Computed values

A surface Mo atom (bonded to O and 10 Mo, and to O of the adsorbate; 1.1 Å below the adsorbate-free surface's top heavy atom) beside reacted BuPO3H2 (split into C4H10O3P (on Mo) and H (on O)) on Mo(110), with half a layer of O in threefold hollows (2×1) (coverage 0.55 per nm²) was studied in RPBE ΔSCF on r2SCAN+rVV10 geometries (remark: its lab check passed, but had no case like this; other products may be lower), where its Mo 3d5/2 binding energy (referenced to the Fermi level, calibrated to one measured line) equals 228.19 eV and its ΔBE(Mo 3d5/2) vs. the substrate peak equals 0.29 eV.
Within PBEsol ΔSCF on r2SCAN+rVV10 geometries, a Mo atom (bonded to 2 O and 2 Cl, and to S of the surface) of intact adsorbed MoO2Cl2 on bare zinc-blende ZnS(110) (coverage 0.82 per nm²) (remark: its lab check passed, but had no case like this; its calibration, in a metal, may not carry over; less sure, as electrons probably drifted into a level that the hole pulls down; functionals disagree widely; less sure for a transition metal in a compound) is found to have an E_B(Mo 3d5/2) (adsorbate-free surface E_vac = 0, calibrated to one experimental line) of 236.83 eV.
Within r2SCAN ΔSCF on r2SCAN+rVV10 geometries, a Mo atom (bonded to 5 Cl, and to 2 Si and 2 Ti of the surface) of intact adsorbed MoCl5 on bare (001) surface of C54-TiSi₂ (adsorbed at an areal density of 0.64/nm²) (remark: its lab check passed, but had no case like this; the thin slab distorts; the surface is metastable, as it has a lower form; its calibration, in a metal, may not carry over; at best metastable, as a reacted form is lower; about the mean of a spin-split line; less sure for a transition metal in a compound) is found to have a Mo 3d5/2 binding energy (referenced to the Fermi level, calibrated to one measured line) of 228.20 eV.
A Mo atom (bonded to 1 N at 2.08 Å and 9 Mo at 2.60 to 3.19 Å; bonded to the added N; in the electrode's outer plane) at N on O's site (1.4 Å outside the electrode's outer plane) in a stack of monoclinic HfO₂(010) sandwiched between Mo(110) electrodes was studied in r2SCAN ΔSCF (remark: atoms' shifts narrowly missed their lab check; one small model of the interface), where its Mo 3d5/2 BE (vs. E_F, calibrated to one measured line) equals 227.84 eV and its ΔBE of Mo 3d (reference: mean line inside the electrode, defect absent) equals -0.30 eV.
Within r2SCAN ΔSCF on r2SCAN+rVV10 geometries, a Mo atom (in Cl4Mo; bonded to 4 Cl, and to 2 Ir of the surface) of the adsorbed product of the step MoCl5 → MoCl4* + Cl* on bare (111)-oriented iridium surface (adsorbed at an areal density of 0.98/nm²) (remark: its lab check passed, but had no case like this; its calibration, in a metal, may not carry over; the product may have lower forms; about the mean of a spin-split line; less sure for a transition metal in a compound) is found to have a Mo 3d5/2 binding energy (referenced to the Fermi level, calibrated to one measured line) of 228.79 eV.
A Mo atom (in Cl4Mo; bonded to 4 Cl, and to 4 Pd of the surface) of the adsorbed product of the step MoCl5 → MoCl4* + Cl* on bare (111)-oriented palladium surface (adsorbed at an areal density of 0.95/nm²) was studied in PBEsol ΔSCF on r2SCAN+rVV10 geometries (remark: its lab check passed, but had no case like this; may be in another magnetic state; its calibration, in a metal, may not carry over; the product may have lower forms; less sure for a transition metal in a compound), where its Mo 3d5/2 binding energy (referenced to the Fermi level, calibrated to one measured line) equals 228.61 eV.
A Mo atom (in Cl3Mo; bonded to 3 Cl, and to 2 O of the surface) of the adsorbed product of the step O-H* + O-MoCl4* → (O)2MoCl3* + HCl (earlier: MoCl5 binds at O-H and loses Cl as HCl) on a-SiO₂ (4.1 OH/nm²) (adsorbed at an areal density of 0.69/nm²) was studied in PBEsol ΔSCF on r2SCAN+rVV10 geometries (remark: its lab check passed, but had no case like this; one small patch, and a learned potential made the glass; the surface is metastable, as it has a lower form; its calibration, in a metal, may not carry over; the product may have lower forms; less sure, as electrons probably drifted into a level that the hole pulls down; about the mean of a spin-split line; functionals disagree widely; less sure for a transition metal in a compound), where its E_B(Mo 3d5/2) (adsorbate-free surface E_vac = 0, calibrated to one experimental line) equals 238.13 eV.
Within PBEsol ΔSCF on r2SCAN+rVV10 geometries, a Mo atom (in C5MoO5; bonded to 4 C and O, and to 2 Pt of the surface) of reacted Mo(CO)6 (split into C5MoO5 (on Pt) and CO (on Pt)) on bare Pt(111) (coverage 0.94 per nm²) (remark: its lab check passed, but had no case like this; its calibration, in a metal, may not carry over; other products may be lower; less sure for a transition metal in a compound) is found to have a Mo 3d5/2 binding energy (referenced to the Fermi level, calibrated to one measured line) of 227.69 eV.
A Mo atom (bonded to 6 C) of intact adsorbed Mo(CO)6 on bare anatase TiO2(101) (coverage 0.86 per nm²) was studied in PBEsol ΔSCF on r2SCAN+rVV10 geometries (remark: its lab check passed, but had no case like this; its calibration, in a metal, may not carry over; less sure for a transition metal in a compound), where its E_B(Mo 3d5/2) (adsorbate-free surface E_vac = 0, calibrated to one experimental line) equals 234.47 eV.
A Mo atom (in Cl2Mo; bonded to 2 Cl, and to 3 Ta of the surface) of reacted MoCl5 (split into Cl2Mo (on Ta) and 3 × Cl (on Ta)) on bare θ-TaN(0001), ending in Ta (coverage 1.12 per nm²) was studied in PBEsol ΔSCF on r2SCAN+rVV10 geometries (remark: its lab check passed, but had no case like this; the surface is metastable, as it has a lower form; its calibration, in a metal, may not carry over; other products may be lower; less sure for a transition metal in a compound), where its Mo 3d5/2 binding energy (referenced to the Fermi level, calibrated to one measured line) equals 227.26 eV.
Within PBEsol ΔSCF on r2SCAN+rVV10 geometries, a Mo atom (in ClMoO2; bonded to 2 O and Cl, and to Ge of the surface) of the adsorbed product of the step Ge-H* + MoO2Cl2 → Ge-MoO2Cl* + HCl on H–Ge(111) (one Ge–H bond per top-layer atom) (adsorbed at an areal density of 0.80/nm²) (remark: its lab check passed, but had no case like this; its calibration, in a metal, may not carry over; the product may have lower forms; less sure, as electrons probably drifted into a level that the hole pulls down; less sure for a transition metal in a compound) is found to have an E_B(Mo 3d5/2) (adsorbate-free surface E_vac = 0, calibrated to one experimental line) of 235.03 eV.
Within PBEsol ΔSCF on r2SCAN+rVV10 geometries, a Mo atom (bonded to 6 F, and to O of the surface) of intact adsorbed MoF6 on bare hexagonal La2O3(0001) (coverage 0.83 per nm²) (remark: its lab check passed, but had no case like this; partly dissociated, with a bond stretched by over 18%; its calibration, in a metal, may not carry over; at best metastable, as a reacted form is lower; a bond of the surface opens; a little less sure, as it converged slowly; functionals disagree widely; less sure for a transition metal in a compound) is found to have an E_B(Mo 3d5/2) (adsorbate-free surface E_vac = 0, calibrated to one experimental line) of 237.76 eV.